DFT results

r2SCAN gives an oxygen–oxygen defect pair (Oᵢ–Oᵢ) in beta-Ga₂O₃ [C2/m] (charge 0, at a 3-fold site of O, C1 but nearly Cs symmetry, atom: the other of the defect's two O, with 1 O and 1 Ga as neighbours) an O-O-Ga angle of 81 deg.